Relaxed structures from a DFT study of B on Ga's site at the As core of the perfect 60° dislocation in GaAs (F-43m)

They can include metastable forms and reference structures, such as a clean host or a free molecule. Learned potentials proposed many of the starting structures, and made any amorphous part.

The defect in the dipole's cell (As288BGa287, charge -2), relaxed in r2SCAN:
576
Lattice="18.9511 -19.7375 -0.8986 22.6495 19.7375 0.508 0 0 16.0337" pbc="T T T"
As 24.817 -0.43 -0.228
As 23.005 -3.708 0.009
Ga 18.288 -2.88 -0.02
Ga 25.315 -2.87 0.008
Ga 23.176 -6.171 0.14
As 16.037 -3.751 0.059
As 20.648 -16.856 0.205
Ga 23.025 -16.024 0.204
As 23.188 -13.558 0.234
As 25.604 -10.276 0.231
Ga 20.923 -9.449 0.22
As 20.866 -6.989 0.161
As 27.956 -6.921 0.206
Ga 16.25 -6.187 0.214
As 30.342 -3.436 0.18
Ga 16.123 -16.03 0.264
As 16.274 -13.574 0.324
Ga 25.553 -12.766 0.255
Ga 18.578 -12.736 0.263
As 18.618 -10.281 0.264
Ga 27.951 -9.437 0.275
As 13.981 -7.015 0.349
Ga 30.3 -5.984 0.283
Ga 11.648 -3.02 0.315
Ga 14.052 -9.448 0.364
As 11.156 -0.646 0.399
As 11.783 -10.292 0.506
Ga 32.882 -2.738 0.499
Ga 9.476 -6.367 0.609
As 7.165 -7.048 0.719
As 9.482 -3.985 0.714
As 40.445 -0.43 0.656
As 33.527 -0.318 0.72
Ga 35.93 0.44 0.674
Ga 5.219 -2.855 0.846
As 36.469 2.867 0.832
Ga 1.212 0.446 1.04
Ga 32.132 3.963 1.008
Ga 34.442 7.037 0.957
As 5.728 -0.437 1.063
Ga 8.147 0.331 1.058
As 8.826 2.743 1.139
As 32.128 6.356 1.061
As 29.894 3.113 1.166
Ga 29.814 10.282 1.163
Ga 11.359 3.455 1.288
As 11.316 6.005 1.262
Ga 13.652 6.928 1.342
Ga 27.56 7.081 1.252
As 13.659 9.447 1.284
As 27.522 9.501 1.262
Ga 25.343 13.597 1.336
Ga 25.448 3.741 1.413
As 18.408 6.154 1.417
As 25.312 6.189 1.357
Ga 20.714 6.985 1.411
As 20.675 9.447 1.381
Ga 16.004 10.274 1.357
Ga 22.979 10.287 1.353
As 23.039 12.744 1.379
As 16.069 12.761 1.359
Ga 18.428 13.56 1.4
As 25.541 16.047 1.404
As 16.257 2.84 1.481
As 23.21 2.86 1.51
Ga 18.558 3.689 1.504
As 18.635 16.023 1.458
Ga 21.006 16.87 1.466
As 14.453 -0.533 1.571
Ga 16.679 0.395 1.687
Ga 23.615 0.418 1.736
As 21.358 -0.439 1.756
As 28.272 -0.356 1.777
As 19.484 -3.712 2.012
Ga 21.77 -2.883 1.978
Ga 30.283 0.882 2.027
As 26.598 -3.655 2.055
Ga 14.921 -2.924 2.075
Ga 28.951 -2.764 2.12
Ga 19.538 -16.02 2.218
Ga 22.038 -12.733 2.24
As 22.088 -10.267 2.227
Ga 24.42 -9.453 2.226
As 17.403 -7.005 2.221
As 24.383 -6.977 2.16
Ga 19.684 -6.165 2.153
Ga 26.713 -6.134 2.186
As 17.203 -16.876 2.255
As 19.708 -13.56 2.26
Ga 15.171 -12.713 2.336
As 29.12 -10.317 2.299
Ga 17.472 -9.452 2.27
As 31.479 -6.885 2.317
As 12.733 -3.84 2.347
As 15.182 -10.271 2.359
Ga 12.866 -6.25 2.397
Ga 10.636 -9.522 2.532
Ga 33.858 -6.118 2.459
As 34.03 -3.638 2.507
As 10.614 -7.124 2.585
Ga 36.463 -2.862 2.571
Ga 6.079 -6.205 2.748
As 36.995 -0.432 2.668
Ga 39.367 0.424 2.671
As 6.174 -3.774 2.843
Ga 8.476 -3.09 2.767
Ga 32.574 0.715 2.763
Ga 35.46 3.781 2.857
As 35.537 6.207 2.939
As 2.287 -0.411 3.038
As 33.169 3.077 2.979
As 9.056 -0.724 3.092
Ga 4.662 0.436 3.068
As 5.209 2.864 3.102
Ga 7.655 3.619 3.14
Ga 30.991 7.113 3.09
As 30.963 9.516 3.144
Ga 28.763 3.906 3.185
As 7.761 6.11 3.165
As 28.712 6.316 3.24
Ga 10.14 6.894 3.245
As 12.673 2.71 3.329
Ga 12.49 10.326 3.27
Ga 26.394 10.311 3.283
As 26.43 12.747 3.327
As 26.596 2.913 3.423
Ga 14.99 3.641 3.444
As 14.88 6.125 3.37
As 21.883 6.16 3.42
Ga 17.207 6.968 3.409
Ga 24.161 7.008 3.366
As 17.184 9.444 3.369
As 24.114 9.458 3.351
Ga 19.512 10.266 3.386
As 19.58 12.732 3.4
Ga 21.909 13.57 3.393
Ga 24.458 16.893 3.427
Ga 13.15 0.245 3.452
As 19.766 2.858 3.532
Ga 22.041 3.702 3.501
As 22.119 16.027 3.454
As 17.896 -0.443 3.734
Ga 20.156 0.411 3.722
Ga 27.044 0.493 3.732
As 24.814 -0.431 3.781
As 22.992 -3.707 4.015
Ga 18.319 -2.879 4.011
Ga 25.306 -2.871 4.015
Ga 23.17 -6.169 4.147
As 16.08 -3.749 4.104
As 20.65 -16.859 4.213
Ga 23.027 -16.028 4.212
As 23.189 -13.561 4.242
As 25.605 -10.28 4.24
Ga 20.918 -9.447 4.227
As 20.86 -6.986 4.168
As 27.956 -6.923 4.215
Ga 16.257 -6.188 4.23
As 30.343 -3.437 4.187
Ga 16.121 -16.022 4.27
As 16.269 -13.563 4.328
Ga 25.555 -12.77 4.265
Ga 18.575 -12.732 4.27
As 18.613 -10.276 4.271
Ga 27.952 -9.44 4.285
Ga 30.3 -5.985 4.292
Ga 14.059 -9.466 4.389
As 13.998 -7.042 4.393
Ga 11.648 -3.017 4.417
As 11.139 -0.645 4.4
As 11.782 -10.291 4.512
Ga 32.883 -2.737 4.507
Ga 9.475 -6.377 4.618
As 7.162 -7.051 4.728
As 9.478 -3.995 4.727
As 40.447 -0.432 4.665
As 33.528 -0.317 4.728
Ga 35.931 0.441 4.682
As 36.469 2.868 4.839
Ga 5.179 -2.855 4.876
Ga 32.132 3.961 5.016
Ga 34.44 7.039 4.965
As 5.717 -0.441 5.077
Ga 8.138 0.329 5.078
Ga 1.213 0.442 5.052
As 8.824 2.74 5.149
As 32.127 6.354 5.069
As 29.894 3.112 5.174
Ga 29.812 10.278 5.171
Ga 11.359 3.45 5.298
As 11.316 6.001 5.271
Ga 27.558 7.078 5.261
As 13.659 9.445 5.293
As 27.519 9.498 5.271
Ga 25.335 13.592 5.348
Ga 25.446 3.739 5.423
As 18.405 6.151 5.426
As 25.311 6.187 5.366
Ga 13.651 6.926 5.352
Ga 20.71 6.982 5.42
As 20.671 9.444 5.391
Ga 16.004 10.273 5.365
Ga 22.974 10.283 5.363
As 23.032 12.74 5.39
As 16.07 12.76 5.367
Ga 18.43 13.56 5.408
As 25.514 16.043 5.424
As 16.251 2.835 5.489
As 23.208 2.859 5.52
Ga 18.553 3.685 5.513
As 18.641 16.023 5.465
Ga 21.015 16.868 5.474
As 14.445 -0.544 5.575
Ga 16.671 0.388 5.691
Ga 23.613 0.417 5.745
As 21.355 -0.441 5.765
As 28.272 -0.356 5.785
As 19.488 -3.713 6.046
Ga 21.772 -2.883 5.998
Ga 30.283 0.881 6.035
As 26.598 -3.655 6.059
Ga 14.915 -2.931 6.102
Ga 28.951 -2.765 6.125
Ga 19.537 -16.02 6.224
Ga 22.037 -12.732 6.245
As 22.087 -10.266 6.232
Ga 24.419 -9.452 6.231
As 17.406 -7.005 6.238
As 24.383 -6.977 6.165
Ga 19.686 -6.166 6.167
Ga 26.712 -6.134 6.192
As 17.203 -16.875 6.258
As 19.707 -13.56 6.265
As 29.12 -10.324 6.308
Ga 17.472 -9.451 6.283
As 31.479 -6.888 6.325
Ga 15.172 -12.716 6.352
As 15.185 -10.277 6.385
Ga 12.863 -6.246 6.423
As 12.726 -3.834 6.448
Ga 10.637 -9.525 6.54
Ga 33.857 -6.12 6.467
As 34.03 -3.64 6.515
As 10.614 -7.128 6.596
Ga 36.464 -2.863 6.577
As 36.994 -0.432 6.676
Ga 39.365 0.424 6.677
Ga 6.077 -6.207 6.758
Ga 8.471 -3.1 6.772
Ga 32.574 0.714 6.771
As 6.168 -3.777 6.855
Ga 35.46 3.78 6.864
As 35.537 6.206 6.946
As 33.168 3.077 6.988
As 9.059 -0.739 7.101
As 2.288 -0.413 7.053
Ga 4.666 0.433 7.086
As 5.207 2.861 7.114
Ga 30.991 7.111 7.099
Ga 7.653 3.607 7.153
Ga 28.764 3.905 7.193
As 7.761 6.102 7.176
As 28.712 6.315 7.248
As 30.963 9.514 7.152
As 12.669 2.7 7.341
Ga 10.141 6.883 7.258
Ga 12.489 10.321 7.279
Ga 26.392 10.308 7.292
As 26.428 12.744 7.336
As 26.597 2.912 7.431
As 14.877 6.118 7.379
As 21.879 6.157 7.429
Ga 17.204 6.964 7.418
Ga 24.159 7.005 7.375
As 17.182 9.441 7.378
As 24.112 9.456 7.36
Ga 19.51 10.264 7.396
As 19.578 12.729 7.41
Ga 21.906 13.568 7.405
Ga 13.152 0.234 7.461
As 19.76 2.853 7.542
Ga 14.984 3.633 7.453
Ga 22.036 3.699 7.51
As 22.115 16.026 7.471
Ga 24.452 16.892 7.451
As 17.886 -0.447 7.743
Ga 20.149 0.406 7.731
Ga 27.045 0.493 7.74
As 24.817 -0.431 7.788
As 23.007 -3.709 8.023
Ga 18.29 -2.883 8.037
Ga 25.316 -2.871 8.023
As 20.647 -16.856 8.22
Ga 23.024 -16.024 8.22
As 23.187 -13.558 8.249
As 25.604 -10.277 8.245
Ga 20.923 -9.45 8.235
As 20.866 -6.99 8.176
As 27.956 -6.922 8.221
Ga 16.252 -6.184 8.245
Ga 23.176 -6.171 8.155
As 16.038 -3.747 8.153
As 30.343 -3.437 8.195
Ga 16.123 -16.03 8.277
As 16.274 -13.574 8.336
Ga 25.552 -12.767 8.27
Ga 18.577 -12.736 8.277
As 18.618 -10.281 8.278
Ga 27.951 -9.438 8.291
Ga 30.3 -5.985 8.299
Ga 14.055 -9.456 8.409
As 13.99 -7.027 8.423
As 11.137 -0.636 8.414
As 11.783 -10.297 8.519
Ga 11.629 -3.013 8.524
Ga 32.883 -2.738 8.514
Ga 9.476 -6.382 8.629
As 7.163 -7.055 8.736
As 9.459 -4.001 8.738
As 40.442 -0.431 8.673
As 33.527 -0.318 8.736
Ga 35.93 0.44 8.69
As 36.468 2.867 8.847
Ga 5.202 -2.859 8.9
Ga 32.132 3.961 9.025
Ga 34.442 7.034 8.972
As 5.731 -0.445 9.093
Ga 8.169 0.294 9.109
Ga 1.209 0.445 9.06
As 32.128 6.354 9.079
As 8.82 2.72 9.164
As 29.894 3.113 9.183
Ga 29.813 10.276 9.179
Ga 11.345 3.417 9.315
As 11.315 5.981 9.283
Ga 27.559 7.078 9.269
As 13.657 9.437 9.303
As 27.52 9.497 9.28
Ga 25.447 3.74 9.43
As 18.401 6.144 9.435
As 25.311 6.187 9.374
Ga 13.645 6.914 9.362
Ga 20.707 6.978 9.429
As 20.67 9.441 9.4
Ga 16 10.268 9.375
Ga 22.974 10.282 9.373
As 23.034 12.74 9.4
As 16.067 12.756 9.376
Ga 18.426 13.558 9.417
Ga 25.338 13.592 9.359
As 25.529 16.042 9.441
As 16.241 2.821 9.5
As 23.21 2.859 9.527
Ga 18.545 3.678 9.523
As 18.635 16.021 9.475
Ga 21.006 16.869 9.483
As 14.423 -0.544 9.601
Ga 16.66 0.374 9.703
As 21.358 -0.442 9.77
As 28.272 -0.356 9.794
Ga 23.615 0.418 9.752
As 19.511 -3.717 10.04
Ga 21.788 -2.882 9.999
Ga 30.283 0.881 10.043
As 26.601 -3.655 10.07
Ga 28.953 -2.765 10.135
Ga 19.537 -16.02 10.234
As 22.089 -10.267 10.241
Ga 24.421 -9.453 10.24
As 17.413 -7.012 10.242
As 24.385 -6.977 10.175
Ga 19.692 -6.171 10.174
Ga 26.714 -6.133 10.201
Ga 14.835 -2.929 10.158
As 17.203 -16.877 10.269
As 19.707 -13.561 10.274
Ga 22.037 -12.732 10.254
As 29.119 -10.32 10.314
Ga 17.478 -9.458 10.289
As 31.478 -6.888 10.333
Ga 15.176 -12.729 10.355
As 15.194 -10.293 10.384
Ga 10.639 -9.54 10.546
Ga 12.849 -6.224 10.455
Ga 33.856 -6.12 10.475
As 34.028 -3.64 10.523
As 10.618 -7.147 10.598
As 12.613 -3.809 10.63
Ga 36.46 -2.863 10.586
As 36.992 -0.432 10.685
Ga 39.364 0.424 10.687
Ga 6.08 -6.213 10.766
Ga 8.492 -3.116 10.801
Ga 32.574 0.713 10.779
As 6.19 -3.787 10.884
Ga 35.46 3.779 10.873
As 33.168 3.076 10.996
As 35.537 6.204 10.955
As 9.123 -0.782 11.136
As 2.285 -0.411 11.058
Ga 4.661 0.439 11.087
As 5.205 2.867 11.12
Ga 30.99 7.111 11.108
Ga 7.652 3.618 11.156
Ga 28.763 3.906 11.202
As 7.759 6.109 11.18
As 30.963 9.513 11.16
As 28.711 6.316 11.257
Ga 10.139 6.889 11.258
Ga 12.488 10.322 11.285
Ga 26.396 10.309 11.301
As 26.431 12.744 11.347
As 12.627 2.623 11.369
As 26.597 2.913 11.439
As 14.862 6.086 11.387
As 21.882 6.159 11.437
Ga 17.192 6.947 11.426
Ga 24.161 7.007 11.383
As 17.175 9.429 11.386
As 24.115 9.457 11.369
Ga 19.504 10.258 11.404
As 19.575 12.725 11.418
Ga 21.903 13.567 11.413
Ga 13.115 0.144 11.525
As 19.765 2.856 11.548
Ga 14.955 3.587 11.465
Ga 22.04 3.701 11.517
As 22.11 16.026 11.477
Ga 24.446 16.894 11.455
As 17.897 -0.447 11.747
Ga 20.157 0.409 11.735
Ga 27.045 0.494 11.748
As 24.817 -0.431 11.797
As 23.007 -3.708 12.034
Ga 18.331 -2.88 12.021
Ga 25.316 -2.87 12.033
As 16.096 -3.757 12.113
As 20.647 -16.856 12.229
Ga 23.025 -16.023 12.228
Ga 20.924 -9.451 12.245
As 20.869 -6.991 12.186
As 27.956 -6.921 12.23
Ga 16.259 -6.196 12.247
Ga 23.177 -6.171 12.164
As 30.343 -3.436 12.204
Ga 16.123 -16.03 12.288
As 16.274 -13.574 12.347
As 23.188 -13.557 12.258
Ga 25.553 -12.766 12.279
Ga 18.577 -12.737 12.287
As 18.619 -10.282 12.288
As 25.604 -10.277 12.255
Ga 27.951 -9.438 12.299
Ga 30.3 -5.984 12.308
Ga 14.066 -9.487 12.406
As 14.007 -7.068 12.407
B 11.602 -3.144 12.413
As 11.228 -1.064 12.44
As 11.784 -10.299 12.53
Ga 32.882 -2.738 12.523
Ga 9.522 -6.351 12.628
As 7.199 -7.017 12.743
As 9.693 -3.954 12.691
As 40.443 -0.431 12.682
As 33.527 -0.318 12.745
Ga 35.929 0.44 12.699
Ga 5.188 -2.848 12.897
As 36.468 2.867 12.857
Ga 32.132 3.959 13.034
Ga 34.441 7.033 12.983
As 5.742 -0.432 13.085
Ga 8.178 0.322 13.081
Ga 1.209 0.446 13.068
As 32.127 6.352 13.087
As 8.819 2.742 13.165
As 29.894 3.111 13.191
Ga 29.834 10.304 13.188
Ga 11.347 3.452 13.32
As 11.313 5.999 13.286
Ga 27.567 7.091 13.278
As 13.658 9.44 13.308
As 27.538 9.515 13.288
Ga 25.451 3.746 13.439
As 18.405 6.15 13.443
As 25.318 6.195 13.382
Ga 13.65 6.919 13.366
Ga 20.711 6.983 13.436
As 20.672 9.444 13.407
Ga 16.002 10.27 13.381
Ga 22.976 10.285 13.38
As 23.035 12.742 13.407
As 16.067 12.757 13.383
Ga 18.427 13.558 13.425
Ga 25.339 13.596 13.366
As 25.521 16.048 13.443
As 16.254 2.832 13.507
As 23.213 2.863 13.536
Ga 18.555 3.686 13.527
As 18.634 16.022 13.483
Ga 21.006 16.869 13.492
As 14.465 -0.53 13.608
Ga 16.692 0.392 13.712
As 21.359 -0.439 13.779
As 28.272 -0.356 13.802
Ga 23.617 0.42 13.76
As 19.506 -3.715 14.049
Ga 21.786 -2.88 14.011
As 26.601 -3.655 14.08
Ga 14.872 -2.928 14.056
Ga 28.952 -2.765 14.144
Ga 30.283 0.88 14.053
Ga 19.537 -16.02 14.243
Ga 24.421 -9.452 14.25
As 24.385 -6.977 14.185
Ga 19.692 -6.169 14.181
Ga 26.714 -6.133 14.21
As 12.626 -3.778 14.172
As 17.203 -16.877 14.279
As 19.708 -13.561 14.284
Ga 22.038 -12.732 14.264
As 22.089 -10.267 14.252
As 29.119 -10.318 14.323
Ga 17.478 -9.457 14.298
As 17.414 -7.011 14.251
As 31.478 -6.887 14.341
Ga 15.176 -12.728 14.368
As 15.194 -10.292 14.397
Ga 12.839 -6.209 14.381
Ga 33.857 -6.119 14.483
As 34.028 -3.639 14.532
Ga 10.64 -9.53 14.558
As 10.614 -7.133 14.615
Ga 36.461 -2.863 14.595
Ga 8.559 -3.091 14.739
As 36.993 -0.432 14.693
Ga 39.364 0.424 14.696
Ga 6.093 -6.194 14.769
As 6.236 -3.765 14.843
Ga 32.574 0.713 14.789
Ga 35.46 3.779 14.883
As 33.168 3.076 15.005
As 35.538 6.204 14.965
As 9.088 -0.716 15.111
As 2.291 -0.41 15.062
Ga 4.67 0.44 15.089
As 5.207 2.868 15.128
Ga 30.992 7.114 15.114
Ga 7.652 3.619 15.167
Ga 28.764 3.907 15.21
As 7.759 6.111 15.189
As 30.965 9.517 15.17
As 28.713 6.317 15.265
Ga 10.138 6.892 15.27
Ga 12.489 10.323 15.293
Ga 26.401 10.317 15.306
As 26.442 12.754 15.35
As 12.674 2.713 15.356
As 26.598 2.914 15.448
As 14.88 6.124 15.395
As 21.884 6.161 15.444
Ga 17.207 6.968 15.434
Ga 24.163 7.011 15.39
As 17.183 9.444 15.394
As 24.12 9.462 15.375
Ga 19.511 10.266 15.412
As 19.578 12.731 15.426
Ga 21.906 13.57 15.421
Ga 13.163 0.25 15.489
Ga 14.992 3.641 15.469
Ga 22.041 3.703 15.525
As 22.111 16.028 15.485
Ga 24.446 16.896 15.462
As 19.766 2.857 15.556
Ga 20.16 0.41 15.747
As 17.898 -0.441 15.76
Ga 27.045 0.494 15.757
